Within RPBE, a Ge monomer on Al(100) (remark: not checked against measurements) is found to have an adsorption energy relative to the free atom (negative = bound) of -3.775 eV.
a single P adatom on Nb(110) was studied in RPBE (remark: not checked against measurements), where its adsorption energy relative to the free atom (negative = bound) equals -5.197 eV.
a single adsorbed silver atom on (100)-oriented copper strained 3% in biaxial tension was studied in r²SCAN+rVV10 (remark: this method missed its lab check on metal adatoms), where its adsorption energy relative to the free atom (negative = bound) equals -2.878 eV.
Within r²SCAN+rVV10, a single adsorbed tantalum atom on (110)-oriented tungsten strained 1.5% in biaxial tension (remark: this method missed its lab check on metal adatoms) is found to have an adsorption energy relative to the free atom (negative = bound) of -7.557 eV.
a single adsorbed aluminum atom on (110)-oriented molybdenum strained 1.5% in biaxial tension was studied in RPBE (remark: the same calculation in r2SCAN+rVV10 missed its lab check on metal adatoms), where its adsorption energy relative to the free atom (negative = bound) equals -3.577 eV.
a N monomer on Re(0001) was studied in r²SCAN+rVV10 (remark: not checked against measurements), where its adsorption energy relative to the free atom (negative = bound) equals -6.510 eV.
a Fe monomer on Ru(0001) was studied in r²SCAN+rVV10 (remark: this method missed its lab check on metal adatoms), where its adsorption energy relative to the free atom (negative = bound) equals -4.373 eV.
Within RPBE, a single Ru adatom on Ag(111) under 1.5% of biaxial compression (remark: the same calculation in r2SCAN+rVV10 missed its lab check on metal adatoms) is found to have an adsorption energy relative to the free atom (negative = bound) of -1.913 eV.
In_1 on bare monoclinic ZrO2(-111) was studied in r²SCAN+rVV10 (remark: this method missed its lab check on metal adatoms), where its adsorption energy relative to the free atom (negative = bound) equals -1.572 eV.
a single Pd adatom on Ir(111) was studied in GGA-PBEsol (remark: the same calculation in r2SCAN+rVV10 missed its lab check on metal adatoms), where its adsorption energy relative to the free atom (negative = bound) equals -3.969 eV.
Within rev-vdW-DF2, a single Pt adatom on graphene under 3% of biaxial tension (remark: the same calculation in r2SCAN+rVV10 missed its lab check on metal adatoms) is found to have an adsorption energy relative to the free atom (negative = bound) of -2.080 eV.
Within r²SCAN+rVV10, a single V adatom on monolayer h-BN (remark: this method missed its lab check on metal adatoms) is found to have an adsorption energy relative to the free atom (negative = bound) of -0.665 eV.
Within rev-vdW-DF2, a lone Hf ad-atom directly on GaN(10-10), with no layer in between (remark: the same calculation in r2SCAN+rVV10 missed its lab check on metal adatoms; the adatom is metastable, as it's lower once it enters or rearranges the surface) is found to have an adsorption energy relative to the free atom (negative = bound) of -5.951 eV.
Within RPBE, a single nickel adatom on platinum (111) subjected to 3% in-plane biaxial compression (remark: the same calculation in r2SCAN+rVV10 missed its lab check on metal adatoms) is found to have an adsorption energy relative to the free atom (negative = bound) of -3.306 eV.
Within RPBE, an Au monomer on Os(0001) (remark: the same calculation in r2SCAN+rVV10 missed its lab check on metal adatoms) is found to have an adsorption energy relative to the free atom (negative = bound) of -2.776 eV.
Within RPBE, an In monomer on Rh(100) (remark: the same calculation in r2SCAN+rVV10 missed its lab check on metal adatoms) is found to have an adsorption energy relative to the free atom (negative = bound) of -3.283 eV.
Hf/Cl/Si(100)-(2×1) (single Hf adatom, one Cl per dimer atom) was studied in r²SCAN+rVV10 (remark: this method missed its lab check on metal adatoms; the adatom is only metastable, as it can enter the surface; the adatom is metastable, as it's lower once it enters or rearranges the surface; it lies within the top layers, so is no ordinary adatom), where its adsorption energy relative to the free atom (negative = bound) equals -3.909 eV.
a lone Zn ad-atom directly on ZrN(100), with no layer in between was studied in rev-vdW-DF2 (remark: the same calculation in r2SCAN+rVV10 missed its lab check on metal adatoms; the program warned about an electronic state), where its adsorption energy relative to the free atom (negative = bound) equals -0.519 eV.
Within rev-vdW-DF2, a single N adatom on bare anatase TiO2(101) (remark: not checked against measurements) is found to have an adsorption energy relative to the free atom (negative = bound) of -2.465 eV.
Within GGA-PBEsol, a Ni monomer on Ta(100) (remark: the same calculation in r2SCAN+rVV10 missed its lab check on metal adatoms) is found to have an adsorption energy relative to the free atom (negative = bound) of -5.884 eV.
Within GGA-PBEsol, a single nickel adatom on gold (111) subjected to 1.5% in-plane biaxial compression (remark: the same calculation in r2SCAN+rVV10 missed its lab check on metal adatoms) is found to have an adsorption energy relative to the free atom (negative = bound) of -3.495 eV.